Relaxed structures from a DFT study of an O vacancy near the interface of Al2O3 on Si(001)

They can include metastable forms and reference structures, such as a clean host or a free molecule. Learned potentials proposed many of the starting structures, and made any amorphous part.

A periodic cell (Al54H4O92Si104, charge +2), relaxed in r2SCAN:
254
Lattice="10.8885 0 0 0 10.8885 0 0.0498 0.3116 31.9149" pbc="T T T"
O 1.417 4.251 0.032
Si 8.366 2.55 0.498
Si 0.208 5.312 0.504
Si 4.994 6.001 0.464
Si 2.842 8.338 0.457
Si 5.946 10.453 0.462
Si 7.682 8.79 0.606
Si 10.692 0.425 0.705
Si 2.522 3.202 0.701
Si 6.821 1.361 1.801
Si 9.513 4.176 1.827
Si 1.337 7.012 1.756
Si 6.711 7.012 1.784
Si 4.151 9.689 1.844
Si 9.431 9.709 1.871
Si 1.369 1.596 1.984
Si 4.047 4.404 1.952
Si 5.466 2.878 3.1
Si 8.126 5.608 3.098
Si 10.862 8.327 3.146
Si 2.783 0.171 3.196
Si 8.139 0.158 3.322
Si 10.82 2.896 3.317
Si 2.639 5.705 3.28
Si 5.412 8.313 3.275
Si 4.11 1.559 4.542
Si 6.802 4.24 4.502
Si 9.489 6.963 4.508
Si 1.359 9.69 4.514
Si 1.32 4.285 4.611
Si 4.043 6.992 4.632
Si 6.781 9.658 4.633
Si 9.501 1.518 4.656
Si 0.013 0.141 5.937
Si 2.716 2.894 5.923
Si 5.436 5.586 5.91
Si 5.429 0.183 5.957
Si 8.133 2.915 5.955
Si 10.841 5.639 5.951
Si 8.165 8.3 5.954
Si 2.688 8.363 5.96
Si 1.364 1.514 7.289
Si 6.797 1.534 7.315
Si 4.08 4.243 7.278
Si 9.506 4.259 7.311
Si 6.794 6.937 7.294
Si 1.34 6.985 7.306
Si 4.061 9.705 7.311
Si 9.54 9.674 7.289
Si 2.702 0.161 8.692
Si 8.184 0.158 8.664
Si 5.426 2.9 8.674
Si 10.876 2.873 8.665
Si 2.726 5.605 8.655
Si 8.153 5.606 8.696
Si 5.437 8.321 8.664
Si 10.883 8.341 8.687
Si 4.08 1.522 10.008
Si 1.362 4.237 9.999
Si 6.803 4.232 10.039
Si 4.093 6.946 10.033
Si 9.521 6.987 10.024
Si 6.826 9.675 10.009
Si 9.53 1.509 10.053
Si 1.348 9.684 10.061
Si 5.48 0.184 11.354
Si 2.705 2.86 11.381
Si 8.138 2.863 11.43
Si 5.486 5.614 11.437
Si 10.89 5.616 11.358
Si 2.722 8.302 11.408
Si 8.172 8.33 11.433
Si 10.874 0.145 11.465
Si 4.128 4.171 12.688
Si 9.507 4.289 12.692
Si 4.149 9.688 12.656
Si 1.37 1.518 12.786
Si 6.793 1.486 12.816
Si 1.346 6.933 12.758
Si 6.868 6.961 12.832
Si 9.486 9.687 12.839
Si 2.78 5.521 14.023
Si 10.808 2.937 14.063
Si 5.498 8.428 14.111
Si 2.824 10.992 14.065
Si 5.415 2.86 14.185
Si 8.239 5.566 14.233
Si 10.85 8.272 14.169
Si 8.112 0.149 14.278
Si 4.135 6.959 15.247
Si 1.421 4.164 15.364
Si 1.406 9.673 15.36
Si 9.467 1.647 15.511
Si 6.805 4.187 15.536
Si 4.075 1.458 15.565
Si 9.579 6.929 15.669
Si 6.743 9.686 15.715
Si 0.409 0.577 16.444
Si 2.126 2.253 16.602
Si 2.661 8.14 16.63
Si 5.661 5.899 16.665
Si 0.506 5.79 16.779
Si 7.966 8.095 17.044
Si 5.573 0.43 17.139
Si 7.935 2.719 17.07
O 1.553 7.016 17.118
O 6.839 6.904 17.252
O 6.947 1.38 17.516
H 4.875 5.36 17.788
O 3.608 8.705 17.786
H 0.061 0.264 17.853
O 2.205 2.331 18.249
O 0.442 5.02 18.207
O 8.532 8.748 18.389
O 8.297 3.357 18.474
O 5.175 0.361 18.754
Al 1.635 0.838 19.337
Al 1.057 3.616 19.288
O 1.518 10.02 19.251
Al 7.033 0.864 19.456
Al 3.778 8.243 19.455
O 8.794 0.599 19.613
O 2.504 4.652 19.609
O 5.481 7.612 19.561
O 0.35 2.029 19.689
O 5.42 4.703 19.813
Al 1.186 6.038 19.794
O 7.942 5.61 19.866
Al 6.276 6.146 20.046
O 2.279 7.463 19.975
Al 8.668 9.617 19.953
O 10.718 7.202 20.098
Al 7.66 3.772 20.178
O 6.598 2.296 20.318
O 6.92 10.131 20.302
Al 0.889 8.778 20.356
O 2.907 1.026 20.55
Al 4.446 11.06 20.467
Al 3.921 4.419 20.587
O 0.268 4.676 20.578
Al 9.846 1.576 20.658
Al 9.153 6.615 20.726
O 4.31 9.359 20.719
O 10.208 9.633 20.801
Al 6.061 8.67 20.998
O 8.121 8.102 21.095
O 9.093 3.113 21.171
O 4.162 3.024 21.63
O 6.113 6.655 21.774
O 5.271 0.711 21.936
O 3.431 5.499 22.004
O 10.644 0.915 22.067
Al 2.836 1.916 22.088
Al 5.876 2.488 22.081
O 6.954 4.058 22.054
O 1.421 9.201 22.106
Al 10.474 4.423 22.172
O 9.108 5.669 22.246
O 1.544 3.129 22.361
Al 10.682 10.014 22.53
Al 4.676 6.467 22.764
O 6.271 9.132 22.754
O 7.4 1.66 22.906
Al 8.238 8.442 22.91
Al 6.713 10.92 22.947
Al 8.357 3.107 22.988
Al 2.204 4.646 22.988
O 0.751 5.608 23.055
Al 7.26 5.563 23.125
O 10.033 8.287 23.175
O 4.014 7.965 23.28
O 8.407 10.213 23.283
O 2.209 0.904 23.359
Al 2.455 8.769 23.428
Al 0.46 1.794 23.536
O 10.101 3.156 23.459
O 5.318 2.711 23.962
O 5.521 5.552 23.976
Al 0.046 6.983 23.97
O 7.689 7.137 23.968
O 7.979 4.327 24.322
Al 5.012 9.169 24.303
O 10.831 10.779 24.264
O 3.026 4.108 24.422
O 5.768 10.815 24.52
O 1.491 7.841 24.592
Al 4.785 4.189 24.706
O 3.227 9.758 24.741
Al 9.213 10.453 24.869
Al 2.16 0.433 25.123
Al 5.099 1.41 25.097
O 1.063 2.052 25.31
O 10.285 6.126 25.367
Al 8.909 5.024 25.614
O 3.476 1.571 25.721
Al 7.448 7.662 25.666
O 5.756 8.275 25.656
O 8.625 9.015 25.723
Al 2.342 3.152 25.863
O 8.628 0.585 26.202
Al 2.039 8.425 26.223
O 4.518 4.324 26.481
O 1.88 4.9 26.535
O 7.761 6.071 26.452
O 1.496 10.208 26.512
O 5.926 2.009 26.552
O 9.917 4.184 26.829
O 3.511 7.419 26.756
Al 0.318 5.721 26.921
Al 3.414 5.687 27.056
Al 7.4 1.343 27.161
O 0.841 7.493 27.198
Al 5.223 8.086 27.42
Al 8.29 9.723 27.388
Al 4.757 2.846 27.658
O 2.747 2.877 27.748
O 7.295 8.266 27.686
Al 0.499 10.776 27.873
Al 9.741 2.916 28.001
O 9.984 9.68 28.025
O 8.022 2.608 28.167
Al 7.654 6.566 28.176
O 7.088 10.864 28.207
O 5.698 6.522 28.259
O 10.698 1.462 28.392
O 4.708 9.393 28.391
O 9.478 6.858 28.541
Al 10.702 8.087 28.522
O 4.473 1.341 28.741
O 0.556 5.204 28.691
O 3.346 5.265 28.838
O 5.632 3.757 28.94
Al 1.945 4.173 28.888
Al 2.75 1.524 28.965
Al 5.484 10.742 29.079
O 1.904 10.89 29.062
O 7.991 5.19 29.29
Al 5.031 5.378 29.395
Al 7.315 3.601 29.487
Al 9.839 5.366 29.602
O 9.96 3.475 29.691
O 1.706 2.677 29.931
O 0.69 8.565 29.887
Al 10.918 2.039 30.199
Al 1.571 9.842 30.53
O 5.657 10.924 30.81
O 5.486 5.569 31.031
O 0.511 0.381 31.123
O 7.534 3.114 31.112
O 10.27 6.024 31.149
H 8.161 8.726 31.14
H 3.418 2.85 31.588
O 9.787 1.936 31.859
O 3.976 7.467 31.897

A periodic cell (Al54H4O92Si104, charge +2), relaxed in r2SCAN:
254
Lattice="10.8885 0 0 0 10.8885 0 0.0498 0.3116 31.9149" pbc="T T T"
O 1.386 4.2 0.082
O 3.957 6.996 0.229
Si 8.309 2.579 0.548
Si 5.999 10.402 0.473
Si 10.635 0.443 0.618
Si 0.171 5.233 0.564
Si 5.118 5.839 0.56
Si 7.694 8.71 0.629
Si 2.511 3.143 0.708
Si 3.006 7.967 1.086
Si 6.818 1.317 1.84
Si 9.453 9.678 1.837
Si 1.354 1.52 1.946
Si 9.479 4.141 1.901
Si 1.217 6.846 1.95
Si 6.761 6.944 1.854
Si 4.192 9.746 1.894
Si 4.074 4.275 1.984
Si 2.745 0.143 3.245
Si 5.47 2.794 3.174
Si 8.143 5.57 3.198
Si 10.827 8.325 3.224
Si 8.164 0.108 3.327
Si 10.822 2.821 3.321
Si 5.419 8.239 3.312
Si 2.698 5.582 3.363
Si 4.096 1.506 4.607
Si 6.8 4.184 4.565
Si 9.481 6.937 4.594
Si 1.358 9.65 4.579
Si 9.506 1.467 4.689
Si 1.308 4.195 4.661
Si 4.054 6.937 4.697
Si 6.787 9.63 4.659
Si 0.012 0.107 5.981
Si 5.431 0.133 5.992
Si 2.714 2.841 5.981
Si 8.143 2.86 5.992
Si 5.446 5.536 5.967
Si 10.855 5.591 5.984
Si 2.692 8.312 6
Si 8.143 8.264 6.003
Si 4.076 4.202 7.332
Si 9.531 9.644 7.333
Si 1.358 1.471 7.352
Si 6.796 1.493 7.36
Si 9.511 4.217 7.35
Si 1.344 6.937 7.354
Si 6.791 6.897 7.357
Si 4.065 9.656 7.355
Si 2.71 0.115 8.72
Si 8.183 0.124 8.699
Si 10.876 2.841 8.701
Si 5.429 2.86 8.703
Si 2.728 5.568 8.693
Si 8.166 5.565 8.723
Si 5.433 8.281 8.704
Si 10.88 8.302 8.706
Si 4.079 1.486 10.045
Si 1.36 4.207 10.045
Si 9.526 1.48 10.095
Si 6.806 4.201 10.073
Si 4.089 6.913 10.079
Si 9.524 6.956 10.062
Si 1.342 9.648 10.092
Si 6.823 9.642 10.051
Si 5.483 0.156 11.376
Si 2.709 2.826 11.395
Si 8.136 2.831 11.448
Si 5.5 5.587 11.447
Si 10.893 5.593 11.382
Si 2.713 8.27 11.424
Si 8.174 8.297 11.448
Si 10.877 0.116 11.48
Si 4.136 4.147 12.699
Si 9.501 4.264 12.716
Si 4.14 9.661 12.676
Si 1.368 1.494 12.813
Si 1.344 6.911 12.794
Si 6.797 1.456 12.851
Si 6.868 6.941 12.863
Si 9.486 9.657 12.861
Si 2.798 5.496 14.004
Si 10.811 2.916 14.063
Si 5.492 8.401 14.104
Si 2.821 10.97 14.067
Si 5.424 2.838 14.183
Si 8.238 5.545 14.237
Si 10.849 8.262 14.181
Si 8.119 11.008 14.291
Si 4.122 6.945 15.261
Si 1.422 4.169 15.355
Si 1.41 9.661 15.388
Si 9.474 1.63 15.531
Si 4.069 1.447 15.567
Si 6.8 4.171 15.559
Si 9.566 6.919 15.686
Si 6.724 9.656 15.729
Si 0.437 0.593 16.441
Si 2.144 2.273 16.587
Si 2.665 8.128 16.621
Si 0.512 5.803 16.73
Si 5.645 5.873 16.66
Si 7.93 8.061 17.023
Si 5.556 0.412 17.117
Si 7.943 2.702 17.055
O 1.557 7.016 17.18
O 6.81 6.868 17.322
O 6.93 1.371 17.523
H 4.835 5.339 17.773
O 3.615 8.698 17.79
H 0.118 0.297 17.866
O 0.457 5.02 18.164
O 2.238 2.357 18.254
O 8.486 8.725 18.38
O 8.312 3.298 18.493
O 5.175 0.369 18.774
Al 1.057 3.648 19.236
Al 1.635 0.873 19.284
O 1.555 10.046 19.265
Al 7.012 0.871 19.404
O 8.78 0.58 19.547
Al 3.758 8.272 19.453
O 0.345 2.068 19.646
O 2.496 4.683 19.626
O 5.451 7.609 19.633
Al 1.178 6.07 19.693
O 5.443 4.702 19.847
O 7.963 5.582 19.86
Al 8.658 9.6 19.901
Al 6.309 6.153 20.033
O 10.723 7.234 20.033
O 2.278 7.482 20.007
Al 7.667 3.763 20.152
O 6.616 2.283 20.338
Al 0.891 8.789 20.307
O 6.94 10.157 20.347
Al 4.419 0.216 20.464
Al 9.815 1.595 20.535
O 0.197 4.747 20.498
O 2.86 1.045 20.589
Al 3.922 4.438 20.58
Al 9.201 6.57 20.682
O 4.294 9.399 20.725
O 10.19 9.597 20.759
Al 6.039 8.717 20.966
O 8.135 8.068 21.071
O 9.121 3.113 21.186
O 4.156 3.042 21.652
O 6.191 6.593 21.804
O 5.268 0.727 21.947
O 10.615 0.864 21.919
O 3.466 5.495 22.035
Al 2.76 2.016 22.056
Al 5.888 2.497 22.073
O 6.979 4.044 22.07
Al 10.545 4.388 22.118
O 1.415 9.255 22.094
O 1.495 3.259 22.195
O 9.149 5.663 22.249
Al 10.637 9.981 22.461
O 6.263 9.129 22.725
Al 4.733 6.447 22.756
O 7.442 1.656 22.919
Al 8.252 8.407 22.854
Al 6.737 10.926 22.876
Al 8.374 3.125 22.972
Al 2.217 4.666 22.985
O 0.771 5.62 23.042
Al 7.289 5.575 23.098
O 10.053 8.313 23.168
O 4.06 7.927 23.281
Al 2.521 8.764 23.331
O 8.393 10.172 23.268
Al 0.289 1.655 23.381
O 2.056 1.192 23.478
O 10.142 3.102 23.485
Al 0.083 7.004 23.916
O 5.366 2.733 23.965
O 5.534 5.549 24.005
O 7.734 7.162 23.997
Al 5.081 9.195 24.222
O 10.711 10.934 24.211
O 8.026 4.356 24.318
O 2.958 4.026 24.455
O 1.554 7.859 24.531
O 3.352 9.908 24.453
O 5.894 10.828 24.518
Al 4.76 4.185 24.682
Al 9.142 10.496 24.851
Al 2.343 0.41 25.085
Al 5.232 1.424 25.092
O 10.334 6.171 25.331
Al 8.907 5.134 25.58
O 5.811 8.341 25.635
O 3.586 1.581 25.68
Al 7.515 7.76 25.68
O 8.767 9.063 25.813
O 1.147 1.768 25.999
Al 2.43 3.07 25.982
Al 2.01 8.382 26.186
O 8.7 0.612 26.279
O 1.558 10.134 26.298
O 4.562 4.365 26.458
O 7.822 6.183 26.489
O 5.982 2.011 26.594
O 1.904 4.852 26.651
O 3.524 7.459 26.694
O 9.912 4.29 26.803
Al 0.32 5.714 26.884
Al 3.48 5.727 27.031
Al 0.63 0.528 27.241
Al 7.468 1.402 27.241
O 0.846 7.471 27.163
Al 5.241 8.178 27.369
Al 8.436 9.814 27.482
Al 4.845 2.898 27.696
O 7.353 8.393 27.712
O 2.939 2.953 27.794
Al 9.662 3.128 28.045
O 7.968 2.762 28.19
O 5.712 6.638 28.249
Al 7.673 6.699 28.206
O 10.234 9.88 28.198
O 4.746 9.515 28.295
O 7.21 10.943 28.32
O 10.56 1.66 28.363
Al 10.836 8.087 28.532
O 1.771 0.279 28.69
O 0.516 5.302 28.694
O 9.476 7.037 28.652
O 4.539 1.398 28.832
Al 1.958 4.295 28.778
O 3.358 5.396 28.821
Al 2.808 1.636 29.005
O 5.639 3.875 28.955
Al 5.546 10.785 29.098
O 7.989 5.328 29.322
Al 5.035 5.495 29.389
Al 7.304 3.74 29.553
O 9.877 3.647 29.746
Al 9.829 5.519 29.666
Al 0.632 10.227 29.655
O 1.663 2.808 29.844
O 0.853 8.586 29.912
Al 10.861 2.23 30.156
O 5.689 10.862 30.833
O 0.335 0.512 30.925
O 5.538 5.616 31.015
H 8.133 8.645 31.149
O 7.482 3.207 31.167
O 10.309 6.103 31.221
H 3.369 2.817 31.542
O 9.74 2.016 31.874

A periodic cell (Al54H4O92Si104, charge +1, net moment 1 μB), relaxed in r2SCAN:
254
Lattice="10.8885 0 0 0 10.8885 0 0.0498 0.3116 31.9149" pbc="T T T"
O 4.079 7.01 0.011
O 9.623 1.693 0.119
O 1.408 4.204 0.095
Si 2.985 8.237 0.252
Si 0.218 5.294 0.528
Si 5.131 5.867 0.529
Si 5.956 10.461 0.541
Si 10.67 0.483 0.607
Si 8.291 2.595 0.567
Si 7.692 8.792 0.641
Si 2.521 3.154 0.744
Si 1.383 7.037 1.665
Si 6.761 6.994 1.828
Si 4.117 9.654 1.796
Si 9.478 9.735 1.833
Si 6.791 1.382 1.863
Si 9.488 4.208 1.857
Si 1.345 1.559 1.989
Si 4.072 4.344 1.981
Si 0.009 8.333 3.097
Si 2.779 0.149 3.183
Si 5.456 2.856 3.175
Si 8.158 5.627 3.163
Si 2.662 5.72 3.237
Si 8.17 0.156 3.31
Si 10.823 2.901 3.31
Si 5.397 8.301 3.256
Si 6.813 4.241 4.536
Si 9.535 6.988 4.519
Si 1.367 9.679 4.513
Si 4.094 1.528 4.57
Si 1.33 4.301 4.587
Si 4.049 6.985 4.633
Si 6.785 9.661 4.609
Si 9.51 1.525 4.66
Si 0.024 0.143 5.931
Si 2.711 2.901 5.917
Si 5.441 5.59 5.923
Si 8.176 8.314 5.941
Si 5.443 0.171 5.962
Si 8.146 2.911 5.971
Si 10.868 5.644 5.952
Si 2.698 8.357 5.959
Si 1.366 1.522 7.293
Si 6.803 1.533 7.328
Si 4.083 4.242 7.284
Si 9.523 4.266 7.316
Si 6.809 6.947 7.295
Si 1.355 6.987 7.32
Si 4.072 9.699 7.317
Si 9.544 9.687 7.291
Si 2.715 0.167 8.685
Si 8.194 0.164 8.672
Si 5.433 2.903 8.675
Si 10.884 2.879 8.671
Si 2.738 5.606 8.663
Si 8.168 5.613 8.692
Si 5.45 8.323 8.668
Si 10.89 8.349 8.684
Si 4.086 1.527 10.015
Si 1.37 4.243 10.012
Si 6.812 4.242 10.041
Si 4.105 6.951 10.043
Si 9.53 6.997 10.031
Si 6.834 9.682 10.02
Si 9.537 1.519 10.066
Si 1.355 9.694 10.062
Si 5.488 0.193 11.357
Si 2.715 2.864 11.382
Si 8.144 2.873 11.431
Si 5.503 5.622 11.436
Si 10.9 5.627 11.36
Si 2.73 8.311 11.405
Si 8.182 8.336 11.434
Si 10.886 0.153 11.467
Si 4.137 4.183 12.69
Si 9.512 4.302 12.699
Si 4.154 9.7 12.665
Si 1.379 1.527 12.798
Si 6.8 1.495 12.826
Si 1.355 6.945 12.768
Si 6.878 6.973 12.843
Si 9.496 9.693 12.845
Si 2.797 5.532 14.015
Si 10.819 2.951 14.058
Si 5.507 8.436 14.107
Si 2.831 11.002 14.072
Si 5.422 2.87 14.181
Si 8.25 5.581 14.236
Si 10.858 8.283 14.172
Si 8.125 0.159 14.277
Si 4.136 6.979 15.258
Si 1.427 4.186 15.365
Si 1.414 9.68 15.376
Si 9.478 1.664 15.516
Si 6.809 4.201 15.542
Si 4.084 1.473 15.576
Si 9.587 6.943 15.688
Si 6.756 9.689 15.722
Si 0.426 0.6 16.436
Si 2.131 2.276 16.59
Si 2.662 8.146 16.635
Si 5.674 5.918 16.657
Si 0.513 5.8 16.774
Si 5.588 0.432 17.121
Si 7.944 2.734 17.057
Si 7.975 8.108 17.051
O 1.563 7.019 17.159
O 6.849 6.912 17.287
O 6.966 1.383 17.525
H 4.877 5.385 17.778
O 3.598 8.721 17.803
H 0.099 0.324 17.862
O 0.444 5.027 18.213
O 2.162 2.348 18.252
O 8.531 8.758 18.416
O 8.29 3.36 18.479
O 5.197 0.364 18.75
Al 1.644 0.842 19.33
Al 1.058 3.611 19.289
O 1.509 10.024 19.277
Al 7.047 0.884 19.43
Al 3.767 8.261 19.463
O 8.808 0.617 19.637
O 2.505 4.655 19.617
O 5.475 7.631 19.573
O 0.383 2.023 19.791
O 5.443 4.704 19.818
Al 1.179 6.048 19.762
O 7.948 5.626 19.865
Al 6.282 6.164 20.015
O 2.276 7.467 19.997
Al 8.676 9.645 19.964
O 10.711 7.22 20.103
Al 7.65 3.78 20.163
O 6.6 2.293 20.328
O 6.922 10.163 20.319
Al 0.881 8.785 20.37
O 2.939 1.021 20.53
Al 4.485 11.065 20.455
Al 3.932 4.421 20.572
O 0.266 4.684 20.572
Al 9.849 1.57 20.714
Al 9.135 6.657 20.712
O 4.317 9.369 20.736
O 10.207 9.666 20.849
Al 6.072 8.692 20.999
O 8.117 8.136 21.108
O 9.084 3.126 21.177
O 4.174 3.029 21.616
O 6.134 6.66 21.764
O 5.256 0.719 21.966
O 3.448 5.501 22.001
Al 2.89 1.878 22.085
Al 5.88 2.489 22.075
O 6.954 4.063 22.062
Al 10.43 4.488 22.142
O 1.421 9.188 22.115
O 10.566 0.928 22.2
O 9.081 5.718 22.246
O 1.595 3.115 22.369
Al 10.705 10.006 22.588
Al 4.689 6.482 22.736
O 6.291 9.145 22.768
O 7.398 1.667 22.927
Al 8.224 8.46 22.93
Al 8.353 3.121 22.99
Al 2.215 4.655 22.976
O 0.759 5.614 23.009
Al 6.722 10.927 22.995
Al 7.254 5.58 23.112
O 10.016 8.268 23.189
O 2.175 0.896 23.34
O 4.036 7.971 23.291
O 10.107 3.247 23.437
Al 2.451 8.733 23.422
O 8.416 10.209 23.405
Al 0.525 1.953 23.466
O 5.275 2.717 23.949
Al 10.924 6.954 23.949
O 5.52 5.579 23.961
O 7.653 7.157 23.991
O 7.939 4.331 24.337
Al 4.978 9.175 24.342
O 3.017 4.14 24.447
O 0.06 10.582 24.378
O 5.725 10.813 24.538
O 1.511 7.764 24.562
Al 4.793 4.214 24.686
O 3.163 9.717 24.763
Al 9.293 10.368 24.968
Al 1.977 0.363 25.114
Al 5.021 1.408 25.071
O 1.007 2.089 25.261
O 10.269 6.024 25.297
Al 8.868 4.999 25.639
O 3.394 1.508 25.663
Al 7.412 7.663 25.68
Al 2.361 3.083 25.835
O 5.724 8.33 25.754
O 8.637 8.948 25.832
Al 1.994 8.425 26.195
O 8.618 0.523 26.251
O 5.918 2.031 26.487
O 4.622 4.422 26.455
O 7.781 6.117 26.509
O 1.927 4.853 26.622
O 1.508 10.16 26.628
O 9.903 4.125 26.821
Al 0.311 5.649 26.839
O 3.492 7.481 26.854
O 0.743 7.41 27.021
Al 7.361 1.319 27.135
Al 3.487 5.721 27.06
Al 5.216 8.121 27.55
Al 8.288 9.72 27.464
Al 4.852 2.931 27.624
O 2.92 2.917 27.685
O 7.198 8.32 27.819
Al 9.782 2.799 27.972
O 9.938 9.678 28.14
O 8.043 2.533 28.173
Al 7.668 6.611 28.246
Al 0.685 10.575 28.22
O 6.966 10.834 28.165
O 5.685 6.557 28.342
O 10.843 1.405 28.379
Al 10.738 8.085 28.383
O 0.535 5.267 28.636
Al 1.964 4.261 28.715
O 9.462 6.953 28.657
O 4.476 9.348 28.743
O 4.623 1.432 28.757
O 3.386 5.315 28.837
O 5.71 3.808 28.904
Al 2.908 1.702 29.012
O 1.214 8.883 29.12
O 2.259 11.032 29.121
Al 5.489 10.812 29.175
O 8.044 5.177 29.262
Al 7.38 3.587 29.494
Al 5.06 5.366 29.455
O 9.994 3.447 29.643
Al 9.867 5.364 29.595
Al 2.781 9.413 29.715
O 1.782 2.845 29.825
Al 0.166 2.082 30.117
O 5.661 10.939 30.876
O 0.442 0.588 31.026
O 7.517 3.141 31.13
O 5.601 5.457 31.067
O 10.362 6.031 31.118
H 8.109 8.739 31.151
H 3.386 2.792 31.604
